Calculations on the (001) facet of MgIn₈ (space group #139) (9.8 Å thick film) with BEEF-vdW yield an E_vac − E_F of 4.0 eV.

With LDA, we obtain for a 2D slab of TaSn₄S₅Se₅ (space group #8) (2 layers thick) (remark: doubtful) an E_vac − E_F of 5.6 eV.

Calculations on the (101̄0) facet of VIrGa (space group #189) (12.4 Å thick film) with HSE06 yield an E_vac − E_F of 4.5 eV.

Calculations on the (110) facet of Cr₂Al₃ (space group #213) (9.1 Å thick film) with HSE12s yield an E_vac − E_F of 4.2 eV.

Calculations on the (110) facet of Co₅GeSi₄ (space group #83) (18.1 Å thick film) with HSE06 yield an E_vac − E_F of 4.5 eV.

Calculations on the (100) surface of MgMnPd6 (space group I4mm) (5.8 Å film) with r2SCAN yield an E_vac − E_F of 4.6 eV.

With PBEsol, we obtain for the (11-20) surface of RbSmSe2 (space group R-3m) (4.3 Å film) an E_vac − E_F of 4.4 eV.

Calculations on the (001) facet of Ti₅Ru₆Al (space group #71) (6.4 Å thick film) with HSE06 yield an E_vac − E_F of 4.7 eV.